Calculated properties

According to r2SCAN+rVV10, Cu₂EuKTe₄ [No. 99] has an average volume per atom of 26.8 Å3/atom.
According to HSE, As₂K₂LaNa [No. 72] has a computed VBM–CBM gap of 1.53 eV.
According to r2SCAN+rVV10, CuNaSnTe₂ [No. 129] has a mass density of 5.81 g cm⁻³, an energy above the lowest-energy combination of other phases of 45 meV atom⁻¹ and an E_coh per atom of 3.18 eV atom⁻¹.
At the HSE level, Ba3Lu4O9 [C2/m] shows a net magnetization of 0.00 μB per atom.